1. SrRhAl₂ in No. 63: DFT-r2SCAN optical absorption per unit volume of a small spherical particle in water between 400 and 700 nm 31 μm²/μm³, optical absorption per unit volume of a small spherical particle in water between 700 and 1350 nm 6.1 μm²/μm³